gaseous SiH3Br⁺, doublet, cation of: bromosilane by ωB97X-D3(BJ) → shortest centre–ligand Si–H bond distance 1.467 Å, longest Si–H distance from the central atom to a ligand 1.480 Å, distance between the silicon and bromine atoms 2.361 Å, narrowest Br–Si–H angle 92 deg, maximum bond angle θ(Br-Si-H) 103 deg, smallest ∠(H–Si–H) 117 deg
gaseous SiH3(OMe) by PBE0-D3(BJ) → shortest Si–H bond distance between the central atom and a ligand 1.479 Å, longest Si–H coordination distance at the Si center 1.489 Å, Si-O internuclear separation (center-ligand) 1.642 Å, partial charge on the central Si from IAO population analysis 0.91 e, QTAIM charge on the central Si 2.86 e
gaseous SiH2(thf), thf: tetrahydrofuran by PBE0-D3(BJ) → shortest Si–H bond distance between the central atom and a ligand 1.525 Å, longest Si–H coordination distance at the Si center 1.535 Å, Si-O internuclear separation (center-ligand) 1.956 Å, partial charge on the central Si from IAO population analysis 0.07 e, QTAIM charge on the central Si 1.40 e
gaseous SiH3(NiPr2) by PBE0-D3(BJ) → shortest Si–H bond distance between the central atom and a ligand 1.486 Å, longest Si–H coordination distance at the Si center 1.496 Å, Si-N internuclear separation (center-ligand) 1.716 Å, partial charge on the central Si from IAO population analysis 0.76 e, QTAIM charge on the central Si 2.83 e